First-principles data

Calculations on carbon substituting for oxygen near the interface of amorphous SiO2 on amorphous InGaZnO4 (d_int = 1.7 Å (in a-InGaZnO4, from interface #1)) with TASK (remark: one site in one model; a metastable level in HSE06; the same calculation in HSE06 missed its lab check) yield a Fermi level above the amorphous InGaZnO4 VBM at which charge states 0 and -1 have equal formation energy of 1.45 eV. Calculations on V_O + N near the interface of a-Al2O3 on a-InGaZnO4 (d_int = 5.1 Å (in a-Al2O3, from interface #2)) with HSE06 (remark: one site in one model; one charge is only metastable; the defect moves or rebonds away from this site; a nearby site is lower; a lower state of another sort isn't counted; includes a wider rearrangement of the stack; an unsure charge correction; this method missed its lab check) yield a Fermi level above the amorphous InGaZnO4 VBM at which charge states +4 and +3 have equal formation energy of 3.02 eV.